Simulation summary

crystal  symmetry  case  theory  work function [eV]  expt.
Mo₃Mn(113) surface  P4/mmm  -  r2SCAN  3.97  -
ZrTiVMn₃(110) surface  P4mm  -  r2SCAN  4.17  -
1T-MoS₂(0001) surface  P3̄m1  -  r2SCAN+rVV10  5.32  MoS2 (P63/mmc): work function 3.9 eV (UPS)
ScSnO₂(0001) surface  R3̄m  -  r2SCAN  2.98  -
BaPd₆TiSe₂S₆(022̄1) surface  R3̄  -  r2SCAN  4.44  -
Nb₂V₅BeSiB₄(112) surface  P4/mcc  -  r2SCAN  3.83  -
VMo  Pm-3m  (111) surface  r2SCAN  4.09  -
Ti2NiB3  Cmcm  (151) surface, no spin  r2SCAN  4.24  -
YMn₄Al₈(001) surface  I4/mmm  -  r2SCAN  3.59  -
Zr₃O(101̄3) surface  P6₂22  -  r2SCAN  3.53  -
MgAu(113) surface  P4₂/mmc  -  r2SCAN  4.08  -
Hf₂Mn₃Al(0001) surface  R3̄m  -  r2SCAN  3.85  -
TiW₂Fe(331) surface  Fm3̄m  -  r2SCAN  4.22  -
ThMnAl(301) surface  Imma  -  r2SCAN  3.43  -
Co₃Ga₂Ge(151) surface  Cmmm  -  r2SCAN  4.54  -
NiGa(210) surface  P2₁3  spin-unpolarized  PBEsol  4.65  -